Computed values

BEEF-vdW predicts that Mo3W3Ir4Ni2 [Imm2] (remark: doubtful: it includes the strain energy of another functional's geometry) has an energy of mixing from Mo3Ir2Ni and W3Ir2Ni in the P-6m2 structure of 1.106 meV/atom.